Relaxed structures from a DFT study of CH3C(O)CHC(CH2)O adsorbed on Al/Cu-terminated η2-CuAl(001) (axes b < c < a)

They can include metastable forms and reference structures, such as a clean host or a free molecule. Learned potentials proposed many of the starting structures, and made any amorphous part.

A slab (Al60C5Cu55H6O2), relaxed in rev-vdW-DF2 with the first 80 atoms held:
128
Lattice="11.861 0 0 -5.7262 10.3872 0 0 0 30" pbc="T T F"
Al 3.222 1.439 6
Cu 5.719 1.651 6.026
Al -0.295 3.516 6
Cu 2.202 3.728 6.026
Al 8.048 5.594 6
Cu -1.315 5.806 6.026
Al 4.531 7.671 6
Cu 7.028 7.883 6.026
Al 1.013 9.749 6
Cu 3.511 9.961 6.026
Al 8.217 1.863 6.053
Al 4.699 3.94 6.053
Al 1.182 6.018 6.053
Al -2.335 8.095 6.053
Al 6.008 10.173 6.053
Cu 1.074 1.818 7.314
Cu 9.417 3.895 7.314
Cu 5.9 5.973 7.314
Cu 2.382 8.05 7.314
Cu -1.135 10.128 7.314
Cu 10.333 1.429 7.399
Cu 6.815 3.507 7.399
Cu 3.298 5.584 7.399
Cu -0.219 7.662 7.399
Cu -3.737 9.739 7.399
Al 5.745 1.694 8.638
Al 2.228 3.772 8.638
Al -1.29 5.849 8.638
Al 7.054 7.926 8.638
Al 3.536 10.004 8.638
Al 2.954 0.985 8.86
Al -0.563 3.063 8.86
Al 7.78 5.14 8.86
Al 4.263 7.217 8.86
Al 0.745 9.295 8.86
Al 0.163 0.276 9.083
Al 8.507 2.353 9.083
Al 4.989 4.431 9.083
Al 1.472 6.508 9.083
Al -2.046 8.586 9.083
Cu 7.436 0.541 10.321
Cu 3.919 2.618 10.321
Cu 0.401 4.696 10.321
Cu -3.116 6.773 10.321
Cu 5.227 8.851 10.321
Cu 4.834 0.152 10.406
Cu 1.317 2.229 10.406
Cu -2.201 4.307 10.406
Cu 6.143 6.384 10.406
Cu 2.625 8.462 10.406
Al 9.552 0.107 11.668
Cu 0.189 0.319 11.694
Al 2.686 0.531 11.72
Al 6.035 2.185 11.668
Cu 8.532 2.397 11.694
Al -0.832 2.608 11.72
Al 2.517 4.262 11.668
Cu 5.015 4.474 11.694
Al 7.512 4.686 11.72
Al -1 6.34 11.668
Cu 1.497 6.551 11.694
Al 3.995 6.763 11.72
Al -4.518 8.417 11.668
Cu -2.02 8.629 11.694
Al 0.477 8.841 11.72
Cu 7.404 0.486 12.982
Cu 3.886 2.564 12.982
Cu 0.369 4.641 12.982
Cu -3.148 6.718 12.982
Cu 5.195 8.796 12.982
Cu 4.802 0.097 13.067
Cu 1.284 2.175 13.067
Cu -2.233 4.252 13.067
Cu 6.111 6.33 13.067
Cu 2.593 8.407 13.067
Al 0.214 0.362 14.305
Al 8.557 2.44 14.305
Al 5.04 4.517 14.305
Al 1.523 6.595 14.305
Al -1.995 8.672 14.305
Al 2.268 3.841 14.526
Al -1.248 5.918 14.534
Al 7.1 7.996 14.529
Al 5.762 1.732 14.583
Al 3.564 10.051 14.568
Al 2.95 1.042 14.736
Al -0.538 3.109 14.742
Al 7.813 5.188 14.739
Al 4.305 7.242 14.726
Al 0.766 9.32 14.715
Cu 6.773 3.362 16.038
Cu 7.684 0.962 16.114
Cu 10.223 1.318 16.062
Cu 3.206 5.45 16.062
Cu -0.298 7.528 16.069
Cu -3.806 9.602 16.069
Cu 4.195 3.045 16.166
Cu 0.656 5.142 16.186
Cu -2.844 7.22 16.189
Cu 5.47 9.299 16.151
Al 0.566 0.978 17.116
Al 5.423 5.151 17.063
Al 1.929 7.295 17.094
Al -1.564 9.37 17.104
Cu 3.056 1.153 17.234
Cu -0.493 3.202 17.236
Cu 7.865 5.287 17.231
Cu 4.364 7.384 17.203
Cu 0.874 9.481 17.201
Al 2 3.381 17.291
Al -1.565 5.386 17.268
Al 6.828 7.56 17.299
Al 8.824 2.92 17.48
Al 3.404 9.758 17.541
Al 5.593 1.426 17.564
O 8.45 2.196 19.095
O 3.817 9.977 19.284
H 6.051 3.238 19.37
C 6.101 2.149 19.481
C 7.427 1.625 19.67
H 5.35 1.748 20.172
C 2.976 9.952 20.294
C 7.638 0.434 20.434
H 3.154 7.876 20.755
H 6.893 0.201 21.196
C 3.22 8.847 21.275
H 4.25 8.928 21.656
H 2.518 8.866 22.116

A slab (Al60C5Cu55H6O2), relaxed in rev-vdW-DF2 with the first 80 atoms held:
128
Lattice="11.861 0 0 -5.7262 10.3872 0 0 0 30" pbc="T T F"
Al 3.222 1.439 6
Cu 5.719 1.651 6.026
Al -0.295 3.516 6
Cu 2.202 3.728 6.026
Al 8.048 5.594 6
Cu -1.315 5.806 6.026
Al 4.531 7.671 6
Cu 7.028 7.883 6.026
Al 1.013 9.749 6
Cu 3.511 9.961 6.026
Al 8.217 1.863 6.053
Al 4.699 3.94 6.053
Al 1.182 6.018 6.053
Al -2.335 8.095 6.053
Al 6.008 10.173 6.053
Cu 1.074 1.818 7.314
Cu 9.417 3.895 7.314
Cu 5.9 5.973 7.314
Cu 2.382 8.05 7.314
Cu -1.135 10.128 7.314
Cu 10.333 1.429 7.399
Cu 6.815 3.507 7.399
Cu 3.298 5.584 7.399
Cu -0.219 7.662 7.399
Cu -3.737 9.739 7.399
Al 5.745 1.694 8.638
Al 2.228 3.772 8.638
Al -1.29 5.849 8.638
Al 7.054 7.926 8.638
Al 3.536 10.004 8.638
Al 2.954 0.985 8.86
Al -0.563 3.063 8.86
Al 7.78 5.14 8.86
Al 4.263 7.217 8.86
Al 0.745 9.295 8.86
Al 0.163 0.276 9.083
Al 8.507 2.353 9.083
Al 4.989 4.431 9.083
Al 1.472 6.508 9.083
Al -2.046 8.586 9.083
Cu 7.436 0.541 10.321
Cu 3.919 2.618 10.321
Cu 0.401 4.696 10.321
Cu -3.116 6.773 10.321
Cu 5.227 8.851 10.321
Cu 4.834 0.152 10.406
Cu 1.317 2.229 10.406
Cu -2.201 4.307 10.406
Cu 6.143 6.384 10.406
Cu 2.625 8.462 10.406
Al 9.552 0.107 11.668
Cu 0.189 0.319 11.694
Al 2.686 0.531 11.72
Al 6.035 2.185 11.668
Cu 8.532 2.397 11.694
Al -0.832 2.608 11.72
Al 2.517 4.262 11.668
Cu 5.015 4.474 11.694
Al 7.512 4.686 11.72
Al -1 6.34 11.668
Cu 1.497 6.551 11.694
Al 3.995 6.763 11.72
Al -4.518 8.417 11.668
Cu -2.02 8.629 11.694
Al 0.477 8.841 11.72
Cu 7.404 0.486 12.982
Cu 3.886 2.564 12.982
Cu 0.369 4.641 12.982
Cu -3.148 6.718 12.982
Cu 5.195 8.796 12.982
Cu 4.802 0.097 13.067
Cu 1.284 2.175 13.067
Cu -2.233 4.252 13.067
Cu 6.111 6.33 13.067
Cu 2.593 8.407 13.067
Al 0.214 0.362 14.305
Al 8.557 2.44 14.305
Al 5.04 4.517 14.305
Al 1.523 6.595 14.305
Al -1.995 8.672 14.305
Al 2.285 3.828 14.533
Al -1.254 5.904 14.52
Al 7.105 8.025 14.534
Al 3.588 10.066 14.515
Al 5.734 1.739 14.595
Al -0.543 3.089 14.683
Al 7.795 5.181 14.736
Al 4.314 7.248 14.744
Al 0.755 9.301 14.663
Al 2.954 1.048 14.801
Cu 7.678 0.939 16.036
Cu 10.248 1.306 16.008
Cu -0.326 7.51 16.043
Cu 6.772 3.34 16.088
Cu 0.688 5.144 16.149
Cu 3.233 5.432 16.065
Cu -2.869 7.237 16.157
Cu 5.44 9.302 16.162
Cu -3.895 9.658 16.174
Cu 4.226 3.014 16.285
Cu -0.459 3.233 17.116
Al 5.424 5.133 17.119
Al 1.895 7.23 17.107
Al -1.61 9.356 17.093
Cu 0.819 9.418 17.103
Cu 7.877 5.305 17.211
Al -1.532 5.434 17.245
Cu 4.339 7.379 17.244
Cu 3.037 1.13 17.344
Al 8.931 3.003 17.332
Al 1.963 3.305 17.269
Al 6.806 7.546 17.275
Al 3.269 9.671 17.377
Al 0.344 0.898 17.563
Al 5.718 1.346 17.628
O 8.798 2.439 19.047
O 11.294 0.684 19.183
C 8.185 1.347 19.402
C 8.951 0.11 19.532
C 6.761 1.387 19.585
C 4.644 10.313 19.671
H 6.416 2.363 19.95
H 6.028 8.713 20.033
H 2.656 9.7 20.021
H 6.321 0.54 20.122
C 5.118 9.139 20.481
H 4.355 8.358 20.59
H 5.386 9.51 21.486

A slab (Al60C5Cu55H6O2), relaxed in rev-vdW-DF2 with the first 80 atoms held:
128
Lattice="11.861 0 0 -5.7262 10.3872 0 0 0 30" pbc="T T F"
Al 3.222 1.439 6
Cu 5.719 1.651 6.026
Al -0.295 3.516 6
Cu 2.202 3.728 6.026
Al 8.048 5.594 6
Cu -1.315 5.806 6.026
Al 4.531 7.671 6
Cu 7.028 7.883 6.026
Al 1.013 9.749 6
Cu 3.511 9.961 6.026
Al 8.217 1.863 6.053
Al 4.699 3.94 6.053
Al 1.182 6.018 6.053
Al -2.335 8.095 6.053
Al 6.008 10.173 6.053
Cu 1.074 1.818 7.314
Cu 9.417 3.895 7.314
Cu 5.9 5.973 7.314
Cu 2.382 8.05 7.314
Cu -1.135 10.128 7.314
Cu 10.333 1.429 7.399
Cu 6.815 3.507 7.399
Cu 3.298 5.584 7.399
Cu -0.219 7.662 7.399
Cu -3.737 9.739 7.399
Al 5.745 1.694 8.638
Al 2.228 3.772 8.638
Al -1.29 5.849 8.638
Al 7.054 7.926 8.638
Al 3.536 10.004 8.638
Al 2.954 0.985 8.86
Al -0.563 3.063 8.86
Al 7.78 5.14 8.86
Al 4.263 7.217 8.86
Al 0.745 9.295 8.86
Al 0.163 0.276 9.083
Al 8.507 2.353 9.083
Al 4.989 4.431 9.083
Al 1.472 6.508 9.083
Al -2.046 8.586 9.083
Cu 7.436 0.541 10.321
Cu 3.919 2.618 10.321
Cu 0.401 4.696 10.321
Cu -3.116 6.773 10.321
Cu 5.227 8.851 10.321
Cu 4.834 0.152 10.406
Cu 1.317 2.229 10.406
Cu -2.201 4.307 10.406
Cu 6.143 6.384 10.406
Cu 2.625 8.462 10.406
Al 9.552 0.107 11.668
Cu 0.189 0.319 11.694
Al 2.686 0.531 11.72
Al 6.035 2.185 11.668
Cu 8.532 2.397 11.694
Al -0.832 2.608 11.72
Al 2.517 4.262 11.668
Cu 5.015 4.474 11.694
Al 7.512 4.686 11.72
Al -1 6.34 11.668
Cu 1.497 6.551 11.694
Al 3.995 6.763 11.72
Al -4.518 8.417 11.668
Cu -2.02 8.629 11.694
Al 0.477 8.841 11.72
Cu 7.404 0.486 12.982
Cu 3.886 2.564 12.982
Cu 0.369 4.641 12.982
Cu -3.148 6.718 12.982
Cu 5.195 8.796 12.982
Cu 4.802 0.097 13.067
Cu 1.284 2.175 13.067
Cu -2.233 4.252 13.067
Cu 6.111 6.33 13.067
Cu 2.593 8.407 13.067
Al 0.214 0.362 14.305
Al 8.557 2.44 14.305
Al 5.04 4.517 14.305
Al 1.523 6.595 14.305
Al -1.995 8.672 14.305
Al 5.786 1.772 14.512
Al 2.268 3.836 14.522
Al -1.244 5.917 14.519
Al 3.574 10.078 14.521
Al 7.088 7.975 14.565
Al 2.981 1.024 14.747
Al -0.536 3.101 14.739
Al 7.828 5.164 14.739
Al 4.258 7.26 14.719
Al 0.763 9.339 14.737
Cu 10.275 1.276 16.072
Cu 6.723 3.367 16.067
Cu 3.216 5.431 16.064
Cu -2.884 7.196 16.124
Cu -0.325 7.532 16.064
Cu 5.491 9.254 16.103
Cu -3.82 9.607 16.067
Cu 7.69 0.971 16.158
Cu 4.167 3.047 16.178
Cu 0.653 5.118 16.157
Al 8.921 3.058 17.109
Al 5.438 5.194 17.111
Al 1.883 7.206 17.107
Cu 3.013 1.079 17.241
Al 5.447 1.201 17.201
Cu -0.494 3.207 17.234
Al 1.946 3.286 17.24
Cu 7.87 5.307 17.238
Cu 4.354 7.376 17.198
Cu 0.837 9.424 17.219
Al -1.523 5.483 17.296
Al 3.328 9.617 17.286
Al 0.455 0.858 17.472
Al 6.909 7.664 17.532
Al -1.72 9.079 17.461
O 0.215 0.182 19.163
O -1.799 8.73 19.26
C 7.056 8.344 19.523
C -4.554 9.752 19.559
H 6.01 8.119 19.775
H -4.079 7.717 20.05
C -2.086 9.758 20.04
C -3.335 10.35 20.028
H 5.621 0.153 20.206
H 2.276 0.95 20.481
C -0.955 10.284 20.862
H 4.485 0.769 21.463
H -0.601 9.482 21.529
